Computed values

r2SCAN+SOC gives Cu3SbS4 (Pmn21) (remark: The undoped crystal's own electrons and holes change the coefficient by 10 μV/K or more up to 10²⁰ per cm³ at 300 K, up to 10²⁰ at 600 K and up to 10²¹ at 900 K, and the second set's often at heavier doping and lower temperature too. Those values, of which some even have their sign reversed, hang on the gap, and on giving electrons and holes the same relaxation time. r2SCAN usually makes a gap too narrow. HSE06 gives these bands a gap of 0.49 eV) a undoped carriers of each sign (300 K) of 1.2e+19 per cm³, a undoped carriers of each sign (600 K) of 7.6e+19 per cm³ and a undoped carriers of each sign (900 K) of 2e+20 per cm³. r2SCAN meta-GGA predicts that Cu2MgSiSe2S2 (Fmm2) (remark: signs depend on the cell's orientation) has a piezoelectric stress coefficient (e15) of -0.06 C/m², a piezoelectric stress coefficient (e24) of 0.20 C/m², a piezoelectric stress coefficient (e31) of -0.20 C/m², a piezoelectric stress coefficient (e32) of 0.30 C/m² and a piezoelectric stress coefficient (e33) of 0.20 C/m². HSE06+SOC gives ordered Ge0.1875Si0.8125 (P1) a undoped Seebeck coefficient (600 K) of -92 μV/K and a undoped Seebeck coefficient (900 K) of -38 μV/K. r2SCAN meta-GGA predicts that Sc2YN3 (P-3m1) (absolute temperature 600 K) has a cubic forces at classical thermal displacements percent of harmonic of 15, a four phonon percent of heat carrying phonons scattering of 11 and a tunnelling percent of conductivity of 8. r2SCAN meta-GGA predicts that HfLiRbS3 (Cmcm) has a rms displacement along one axis at 0 K (Rb) of 0.054 Å, a rms displacement along one axis at 0 K (Li) of 0.081 Å, a rms displacement along one axis at 0 K (Hf) of 0.034 Å and a rms displacement along one axis at 0 K (S) of 0.052 Å. r2SCAN meta-GGA gives Sc4Se3S2 (C2/m) a plasma energy of 3.2 eV, a root mean square Fermi speed of 0.45 ×10⁶ m/s, a states of both spins at Fermi level of 0.41 per eV per atom, an electron phonon coupling lambda of 0.39, a transport electron phonon coupling of 0.47 and a phonon energy below which half of the transport coupling lies of 19 meV. r2SCAN+SOC gives electrons in RhSiTe (P21/c) (remark: The undoped crystal's own electrons and holes change the coefficient by 10 μV/K or more up to 10¹⁸ per cm³ at 600 K and up to 10¹⁹ at 900 K, and the second set's often at heavier doping and lower temperature too. Those values, of which some even have their sign reversed, hang on the gap, and on giving electrons and holes the same relaxation time. r2SCAN usually makes a gap too narrow. HSE06 gives these bands a gap of 0.95 eV) a Seebeck coefficient at 300 K (doping 1e+18 per cm³) of -418 μV/K, a Seebeck coefficient at 300 K (doping 1e+19 per cm³) of -232 μV/K, a Seebeck coefficient at 300 K (doping 1e+20 per cm³) of -120 μV/K and a Seebeck coefficient at 300 K (doping 1e+21 per cm³) of -77 μV/K. r2SCAN+rVV10 gives MoW3Se6S2 (P3m1) (absolute temperature 300 K) a median free path (heat carriers) of 210 nm, a median speed (heat carriers) of 2.7 km/s and a median lifetime (heat carriers) of 59 ps. r2SCAN+U gives VZnSrF6 (P312) (absolute temperature 300 K) a frequency below which heat is carried in 100 nm grains (50%) of 59 cm-1 and a frequency below which heat is carried in 100 nm grains (90%) of 142 cm-1. HSE06+SOC predicts that hole transport in SnCd2GeP4 (I-4) has a Seebeck coefficient at 900 K (doping 1e+18 per cm³) of 673 μV/K, a Seebeck coefficient at 900 K (doping 1e+19 per cm³) of 476 μV/K, a Seebeck coefficient at 900 K (doping 1e+20 per cm³) of 286 μV/K and a Seebeck coefficient at 900 K (doping 1e+21 per cm³) of 126 μV/K. r2SCAN meta-GGA gives GaNaO2 (Pna21) (remark: without LO-TO splitting) a highest zone-center phonon frequency of 754 cm⁻¹. r2SCAN meta-GGA gives VCeO4Cl (C2/m) (absolute temperature 600 K) a lattice thermal conductivity within one 100 nm grain (a) of 1.6 W/(m K), a lattice thermal conductivity within one 100 nm grain (b) of 1.2 W/(m K) and a lattice thermal conductivity within one 100 nm grain (c) of 1.8 W/(m K). r2SCAN meta-GGA predicts that Cr3La2O12 (Fddd) has a mean phonon frequency (La) of 128 cm-1, a mean phonon frequency (Cr) of 450 cm-1 and a mean phonon frequency (O) of 422 cm-1. r2SCAN meta-GGA predicts that AgNa5Ge2S7 (C2/c) has a rms displacement along one axis at 0 K (Na) of 0.079 Å, a rms displacement along one axis at 0 K (Ag) of 0.061 Å, a rms displacement along one axis at 0 K (Ge) of 0.043 Å and a rms displacement along one axis at 0 K (S) of 0.059 Å. r2SCAN meta-GGA predicts that Zr5Sc2O13 (R3) has a highest phonon frequency of 760 cm-1, a highest longitudinal phonon frequency at gamma of 755 cm-1, a mean phonon frequency of 367 cm-1, a Debye temperature of the mean phonon frequency of 705 K, a widest phonon gap of 15 cm-1 and a zero point energy of 68.3 meV/atom. r2SCAN meta-GGA gives Th2N2Te (I4/mmm) (at 600 K) a lattice thermal conductivity (a) of 6.7 W/(m K), a lattice thermal conductivity (b) of 6.7 W/(m K) and a lattice thermal conductivity (c) of 1.4 W/(m K).